First-principles data

With RPBE, we obtain for ordered In0.5Ga0.5Bi in R3m a DOS at the Fermi level of 0.099 states/eV per atom.
With LDA, we obtain for ordered Mg0.5Zn0.5O in P3m1 an atomic volume of 12 Å³/atom.